GGA-PBEsol gives MgZr4N6 (C2/m) (temperature: 300) a lattice thermal conductivity κ<sub>l</sub> parallel to c at T = 300 K from Boltzmann transport calculations with the PBEsol functional of 6.98 W m⁻¹ K⁻¹.
GGA-PBEsol predicts that Sn<sub>4</sub>CaTe<sub>5</sub> (I4/m, tetragonal) (temperature: 300) has a lattice thermal conductivity κ<sub>l</sub> parallel to c at T = 300 K from Boltzmann transport calculations with the PBEsol functional of 2.87 W m⁻¹ K⁻¹.